Calculated properties

HISS predicts that Zr3Fe2Ir (space group P4/mmm) has a calculated VBM–CBM gap of 0.00 eV.
PBEsol predicts that Mg3IrCu (space group Cmcm) has a mean atomic volume of 16.1 Å3/atom.
HISS predicts that the (11-20) surface of Li4SrAs2 (space group R-3m) (10.9 Å film) has a conduction band minimum below the vacuum level of 2.57 eV.
r2SCAN gives S substituting for O (site 4 of 4) in MgTi2O4 (space group R3m) (1 in 16) a lattice parameter along the a axis of 5.979 Å, a unit-cell parameter c of 15.18 Å, a mean dopant–neighbour distance over the 4 closest atoms of 2.320 Å and an atomic volume change ΔΩ/Ω_0 of 3.465 %.